First-principles data

* the gas-phase dissociation W(OMe) → W + OCH3: CCSD(T)//ωB97X-D3(BJ) (remark: not checked against measurements; includes a large, rough spin-orbit shift; a ground state's spin is unsure) bond dissociation energy at 0 K 4.05 eV
* hydroxyl-terminated hexagonal La2O3(0001) with a surface OH density of 10.0 nm⁻², reaction O-H* + O-Hf(NEtMe)3* → (O)2Hf(NEtMe)2* + HNEtMe (later ligand exchange; following O-H* + Hf(NEtMe)4 → O-Hf(NEtMe)3* + HNEtMe; the grafted Hf is bonded to one O and one OH of the surface), surface cell area 1.20 nm²: ωB97M-V//r²SCAN+rVV10 (remark: not checked against measurements) reaction energy to the separated products 0.39 eV, reaction energy including product desorption, at the best site found 0.35 eV, reaction energy ΔE before by-product desorption, products adsorbed -0.57 eV, desorption energy of the gaseous product 0.96 eV
* bare copper(111), reaction [C8H17S]* + Ru(EtCp)2 → EtCp* + [C8H17S]Ru(EtCp) (Ru(EtCp)2 = bis(ethylcyclopentadienyl)ruthenium) at a full inhibitor layer of 1-octanethiol (bound by OctSH → C8H17S* + ½ H2; 6.1 per nm²), less one molecule per cell,, 1.48 nm² surface unit cell: optB88-vdW//r²SCAN+rVV10 (remark: not checked against measurements; a higher saddle may lie on the way; an inhibitor lifts off the surface, over an unknown barrier; from a constrained structure, not a true saddle; includes a rearrangement of the surface; the top may be a constrained point on the way into the layer) ETS − E(separated reactants) 1.73 eV
* amorphous Al2O3 film surface with an areal OH density of 7.2/nm², reaction [C6H6N]* + Ru(tmm)(CO)3 → [C6H6N]Ru(tmm)(CO)2* + CO (Ru(tmm)(CO)3 = tricarbonyl(trimethylenemethane)ruthenium) at a full inhibitor layer of aniline (bound by aniline + OH* → C6H6N* + H2O; 4.5 per nm²), 1.11 nm² surface unit cell: HSE06-D3(BJ)//r²SCAN+rVV10 (remark: not checked against measurements; from a constrained structure, not a true saddle; one patch of a glass that a learned potential made; the slab has a lower form) ETS − E(separated reactants) 6.94 eV, activation barrier from the adsorbed state 7.44 eV
* the reaction COH* → CO* + H* on Ir(211): harmonic transition-state theory on rev-vdW-DF2 (remark: this method missed its lab check on barriers) base-10 logarithm of the forward reaction rate constant in s⁻¹ at 200 °C 10.1, base-10 logarithm of the forward reaction rate constant in s⁻¹ at 300 °C 10.6, base-10 logarithm of the forward reaction rate constant in s⁻¹ at 400 °C 10.9, log10 of the reverse rate coefficient in s⁻¹ per surface site at 300 °C, for unit coverages of the reacting species -1.1
* pentatitanium trisilicide (Ti5Si3) (P63/mcm, no. 193), vacancy-mediated Ag diffusion, substitutional on the Ti site, paired with V_Ti: r²SCAN transition-state silver magnetic moment 0.0 μ_B, defect relaxation volume in the saddle-point configuration 4.0 Å3, shortest Ag–Si separation in the transition-state geometry 2.52 Å, shortest Ag–Ti separation in the transition-state geometry 2.80 Å
* diamond cubic silicon, Tc interstitial defect (Tc(i)), charge -1, spin 1, about Td symmetry, nucleus: Si with 4 Si at 2.35 to 2.36 Å, 4.49 Å from the atom with the most spin, mean of 12 alike: HSE (remark: sensitive to the k-mesh) atomic spin population (Voronoi partitioning) 0.009 electrons, Ns↑ − Ns↓ in the atom's PAW sphere 0.003 electrons, p-projected spin magnetization within the atom's PAW sphere 0.002 electrons
* tetragonal Hf0.5Zr0.5O2 (P42/nmc) with cation sites 6.25% occupied by Al and O sites 1.56% vacant for compensation and 1.56% vacant uncompensated, cell and ions relaxed to zero stress, single Hf15Zr15Al2O62 SQS cell: LDA (remark: the same calculation in r2SCAN+rVV10 missed its lab check) E − E_Pca2_1 13.7 meV per formula unit
* rutile (titania), H–H defect pair (H(i)–H(i)), 0 charge state, S = 1, near-C1 symmetry: HSE summed spin population Σρ(H) 0.00 electrons, summed spin population Σρ(O) 0.10 electrons, summed spin population Σρ(Ti) 1.90 electrons
* hydrogenated amorphous silicon carbon nitride (SiCN:H) with 21 at.% H (model composition Si46N32C26H28), reaction Si-H + HF → Si-F + H2 of one molecule with one Si-H bond, at one 1.49 Å bond picked as typical, with the attacked Si bonded to H at 1.49, N at 1.80, C at 1.88 and C at 1.96 Å, and the leaving H to 1 Si: r²SCAN+rVV10 (remark: this method missed its lab check on reaction energies; the glass is a bond-switching model; this glass's gap and easiest reactions may be those of defects) free energy change of the reaction at 25 °C with the by-product evolved as gas and every gaseous species at 1 bar -1.58 eV, free energy change of the reaction at 400 °C with the by-product evolved as gas and every gaseous species at 1 bar -1.50 eV, free energy change of the reaction at 900 °C with the by-product evolved as gas and every gaseous species at 1 bar -1.42 eV
* non-crystalline In-Ga oxide of metal composition In:Ga = 1:1, O atom (bonded to 2 In and 1 Ga; 2.73 Å from the defect) at interstitial H (charge -1; as H on metal; nearest metals In at 1.8 Å, Ga at 2.1 Å, In at 2.3 Å, Ga at 3.3 Å and In at 3.4 Å): r²SCAN (remark: such values missed their lab check; a learned potential made the glass; usually not the lowest form at this charge) oxygen-17 quadrupolar coupling C_Q 5.43 MHz, η (EFG) 0.41
* N_O in a-InGaZnO4, threefold O site in the pristine host, with Ga at 1.82 Å, Zn at 2.01 Å and In at 2.11 Å: HSE06 (relaxed in HSE06) (remark: a learned potential made the glass; not checked against measurements, and a related check on crystals missed; one site in one model) donor level (+/0) below Ec 0.70 eV, acceptor level (0/-) below Ec 1.28 eV, transition level (+/-) above Ev 1.44 eV, donor level (+/0) above Ev 1.72 eV, acceptor level (0/-) above Ev 1.15 eV
* conversion of surface-bound cyclo[CCHCHCHCHCH] to cyclo[CCCHCHCHCH] by O adatoms, with OH* as co-product, on Rh(111): r²SCAN+rVV10//rev-vdW-DF2 (remark: the same calculation in rev-vdW-DF2 missed its lab check; the slab's lower magnetic state isn't used) activation barrier with respect to the separately adsorbed reactants 1.62 eV
* Si-face 4H-SiC(0001) with 1 ML of H in on-top sites, O atom (in H3O4Ru; bonded to H and Ru, and to Si of the surface; O-Ru 2.14 Å, O-surface Si 1.76 Å; one of 2 alike) of reacted RuO4 (split into ORu (on C and Si) and 3 × OH (with H from the slab, on Si)), areal coverage of 1.02 per square nanometer: HSE06 ΔSCF on r²SCAN+rVV10 geometries (remark: not checked against measurements; other products may be lower) O 1s core-level shift with respect to Ru-bound O in gaseous RuO4 -2.47 eV
* N-site-doped GaN (P63mc, [Si]/([Si]+[N]) = 2.78%, N_Si = 1.2×10²¹ cm⁻³), neutral dopants arranged periodically, fixed undoped r2SCAN cell, without spin-orbit interaction: HSE06 on r²SCAN geometries (remark: not checked against measurements; the valence band edge is ill-defined) calculated mean energy of the third-lowest minority-spin impurity band in the gap (above the valence band edge) 1.74 eV, calculated bottom of the third-lowest minority-spin impurity band in the gap (above the valence band edge) 1.69 eV, calculated top of the third-lowest minority-spin impurity band in the gap (above the valence band edge) 1.90 eV, filling of the third-lowest minority-spin impurity band in the gap 25 %, share on Si of the third-lowest minority-spin impurity band in the gap 24 %, share on Si's neighbors of the third-lowest minority-spin impurity band in the gap 29 %
* the aqueous cleavage of the Si-Si bond of Si(OH)3-SiH3 (a cluster model of silicon) by OH⁻, 1 further explicit water, etchant at 1 mol/L, associative path: LC-ωPBE-D3(BJ)/SMD//B3LYP-D4 (remark: this method missed its lab check; with so few waters the separated reactants lie too high, so the etchant seems too reactive) ΔGRC relative to isolated reactants (T = 25 °C) -24.7 kJ/mol, free energy of TS1 (Si–O formation with H transfer) relative to the isolated reactants at 25 °C 22.3 kJ/mol, free-energy difference at 25 °C (first intermediate, an adduct, minus separated reactants) -11.8 kJ/mol, Gibbs energy change from the separated reactants to transition state 2 (Si–Si bond scission) at 25 °C -0.3 kJ/mol, second-intermediate free energy referenced to the free reactants (bond broken, entering group bonded to the centre, 25 °C) -33.9 kJ/mol, Gibbs free energy of TS3 (H transfer) relative to the separated reactants at 25 °C -22.5 kJ/mol